Computed values

We ran r2SCAN on ordered RbI1.75Cl0.25 in Amm2, orthorhombic and found that its calculated band gap is 1.9 eV.

We ran HSEsol on Ta3Mo4Cr intermetallic in P4/mmm, tetragonal and found that its calculated band gap is 0.0 eV.

We ran r2SCAN on the (110) surface plane of Pt5Au intermetallic in P4/mmm, tetragonal (film 9.9 angstroms in thickness) and found that its calculated band gap is 0.0 eV.

We ran HSE06 on the (001) surface plane of Pb2CdS3 (lead cadmium sulfide) in Cmcm, orthorhombic (film 11.7 angstroms in thickness) and found that its calculated band gap is 1.9 eV.

We ran LDA on the (110) surface of MgMo4Ir5 in P4/mmm (7.8 Å film) and found that its calculated band gap is 0.0 eV.

When the (010) surface plane of Hf2RuSi2 (hafnium ruthenium silicide) in C2/m, monoclinic (film 4.0 angstroms in thickness) is calculated with HISS, the calculated band gap is 0.0 eV.

We ran HSE06 on a thin (100)-oriented layer of Ag8Cu intermetallic (~9 Å thick ({731} of the parent cubic lattice), outermost Ag replaced by Au) and found that its calculated band gap is 0.0 eV.

When Pd5Sn intermetallic in Cmmm, orthorhombic is calculated with rev-vdW-DF2, the calculated band gap is 0.0 eV.